crystal & space group & theory & atomic volume [Å³/atom] \\
\hline
Ca$_2$Ga$_2$S$_5$ & P$\bar{3}$m1, trigonal & rVV10 & 23.2 \\